trigonal Mg2ZrN2 [P-3m1], -2% uniaxial strain along [0001] / r2SCAN / strain averaged over the two transverse directions: 0.166 %
monoclinic Sc4O4I3Br [Cm] / LDA (remark: doubtful: it includes the strain energy of another functional's geometry) / formation enthalpy: -3.02 eV/atom
Ga2BP3 [P3m1], -0.75% biaxial strain in the (0001) plane / PET-OMat-S (machine-learned potential) / lattice thermal conductivity at 300 K, averaged over x, y and z: 28.38 W/(m·K) / phonon thermal conductivity perpendicular to the c-axis at 300 K: 28.07 W/(m·K) / c-axis lattice thermal conductivity at 300 K: 28.99 W/(m·K) / isotopically pure lattice thermal conductivity κ_pure at 300 K, averaged over x, y and z: 29.74 W/(m·K)
cubic potassium hexafluorotantalate [Fm-3m] / EV93 / computed band-gap energy: 6.82 eV
Cs4BiSb3N4 [Cm] / PET-OMAD-S (machine-learned potential) / volume: 37.7 A^3/atom
tetragonal Fe2Co3 [I4/mmm] / LDA / net magnetic moment μ: 2.02 Bohr magnetons per atom
trigonal Co2Zn2Ge [P-3m1], -2.4% uniaxial strain along [11-20] / HSE06 / lowest optical phonon frequency at Γ (imaginary shown as negative): 118.1 1/cm
triclinic Rb3TlSi2Se6 [P1] / PBEsol (remark: doubtful) / directionally averaged hole effective mass (harmonic mean): 1.246 m_e
tetragonal HfPd6Zn [P4/mmm] / r2SCAN+SOC / computed band-gap energy: 0.00 eV
cubic GaSc2Au [Fm-3m] / PET-OMAD-S (machine-learned potential) / formation enthalpy: -0.73 eV/atom
orthorhombic CdCu2O3 [Pmmn] / r2SCAN / volume: 11.8 A^3/atom
trigonal Pd3TeS3Se2 [P3m1] / r2SCAN+D3(BJ) / computed band-gap energy: 0.00 eV
tetragonal Co2CrS4 [P-42m] / r2SCAN+rVV10 (remark: doubtful) / net magnetic moment μ: 0.51 Bohr magnetons per atom
monoclinic In3GaSbPAs2 [Cm] / SevenNet-l3i5 (machine-learned potential) / VRH shear modulus G: 21.41 GPa / aggregate Young's modulus Y (VRH): 55.71 GPa / max. Γ phonon freq. (computed cell): 299.8 1/cm / ΔE_mix vs. Cm In3GaP2As2 and Cm In3GaSb2As2: 18.72 meV per atom / isotropic Poisson ratio (VRH): 0.301 / Vickers hardness (empirical model): 3.233 GPa
cubic Ir3In [Pm-3m] / PBEsol / lowest optical phonon frequency at Γ (imaginary shown as negative): 99.09 1/cm
trigonal Co3Ag2Ru3 [P3m1] / LDA (remark: not the ground state) / net magnetic moment μ: 0.43 Bohr magnetons per atom
hexagonal Cu3Sn [P6_3/mmc] / r2SCAN (remark: doubtful) / DOS within ~0.2 eV of EF: 0.281 states/eV per atom
monoclinic Ba4ClF7 [Pm] / PBEsol / VRH shear modulus G: 9.52 GPa / aggregate Young's modulus Y (VRH): 25.75 GPa / isotropic Poisson ratio (VRH): 0.353 / polycrystalline longitudinal sound velocity: 2.917 km s⁻¹ / vt (polycrystal): 1.391 km s⁻¹
trigonal SbGa3N3As [P3m1] / WC / DOS within ~0.2 eV of EF: 0.247 states/eV per atom
trigonal Sr2SeH2 [P-3m1] / PBE0-1/3 / computed band-gap energy: 3.87 eV
rhombohedral MgZnPt2O6 [R3] / TASK / conduction-band effective mass: 1.36 m_e
cubic TaTi3C4 [Pm-3m] / r2SCAN / volume: 10.4 A^3/atom
tetragonal CsBeAs [P4/nmm] / PBEsol / lowest optical phonon frequency at Γ (imaginary shown as negative): 53.36 1/cm
cubic BaTaO3 [Pm-3m] / PBEsol / volume: 13.5 A^3/atom
rhombohedral YAgOSe [R-3m] / HSE06 / volume: 18.6 A^3/atom
rhombohedral GeSc2STe3 [R3m] / rVV10 / volume: 27.1 A^3/atom
tetragonal VMo2 [I4/mmm] / PBEsol / compression modulus: 255 GPa
rhombohedral MgCd2Hg2Se5 [R3m] / r2SCAN / directionally averaged hole effective mass (harmonic mean): 0.132 m_e
orthorhombic Ba2FeO3 [Immm] / PBEsol / DOS spin polarization near EF: -62.03 % / VRH shear modulus G: 41.96 GPa / aggregate Young's modulus Y (VRH): 109.8 GPa / maximum spin magnetic moment on a single atom: 2.341 μB / isotropic Poisson ratio (VRH): 0.308 / polycrystalline longitudinal sound velocity: 4.870 km s⁻¹
tetragonal Zn5Cu4 [I4/mmm], at 16 GPa / HSEsol / computed band-gap energy: 0.00 eV
orthorhombic niobium phosphide [Cmcm] / PET-OMat-S (machine-learned potential) / formation enthalpy: -0.75 eV/atom
Ca2YS3 [P-3m1], +3% uniaxial strain along [0001] / PBEsol / DOS within ~0.2 eV of EF: 0.212 states/eV per atom / strain energy Es: 5.694 meV per atom / uniaxial stress (tension positive): 2.888 GPa